DFT results

Q: What does HSE06 + one-dimensional multiphonon theory give for Re substituting for Zn in B4 OZn (total magnetization (μB): 2 for q = +3, 3 for q = +2) (remark: from an extrapolated curve; near or past the s-wave limit, so it only shows fast capture; such values missed their lab check badly, and real capture can be far faster)?
A: The direct multiphonon capture cross-section at 450 K (electron capture at charge +3) is 8.1e-14 cm².